monoclinic InRhF6 in C2/m, #12 / r2SCAN-L (remark: doubtful) / hole effective mass (harmonic mean over directions) 8.092 m₀
MoWO6 in P4mm / TPSS (remark: doubtful: the gap is so narrow that the bands may be inverted) / hole effective mass (harmonic mean over directions) 1.640 m₀
orthorhombic Al3InPAsSb2 in Amm2, #38 / OFR2 / hole effective mass (harmonic mean over directions) 0.211 m₀ / mixing enthalpy with respect to Amm2 Al4PAsSb2 and Amm2 In4PAsSb2 17.83 meV per atom
rhombohedral Cu2TeCl6 in R-3, #148 / LDA (remark: doubtful) / hole effective mass (harmonic mean over directions) 4.929 m₀
monoclinic SrCaSCl2 in P2/m, #10 / r2SCAN+D4 / hole effective mass (harmonic mean over directions) 1.181 m₀ / maximum phonon frequency at Γ (simulation cell) 262.4 cm-1
rhombohedral Ag3Bi3ZrS8 in R-3m, #166 / PBEsol / hole effective mass (harmonic mean over directions) 0.206 m₀
orthorhombic Ag2SiSeTe2 in Cmc21, #36 / PBEsol (remark: doubtful: the gap is so narrow that the bands may be inverted) / hole effective mass (harmonic mean over directions) 0.491 m₀
ScHI2 in R3m / r2SCAN+D3(BJ) / hole effective mass (harmonic mean over directions) 1.195 m₀ / polycrystalline shear modulus in the Voigt-Reuss-Hill approximation 16.31 GPa / Hill-averaged Young's modulus 41.20 GPa / C11 91.21 GPa / C12 31.86 GPa / C13 5.73 GPa
orthorhombic BaCaCdAsBi in Cmc21, #36 / r2SCAN / hole effective mass (harmonic mean over directions) 0.159 m₀
monoclinic Li3PSO3 in Cm, #8 / r2SCAN / hole effective mass (harmonic mean over directions) 2.144 m₀
monoclinic Au4In4TeSe7 in Pm, #6 / LDA / hole effective mass (harmonic mean over directions) 0.513 m₀
monoclinic Ga2TeSe in C2/m, #12, 2D form, layer count 2 / r2SCAN+D3(BJ) / hole effective mass (harmonic mean over directions) 2.035 m₀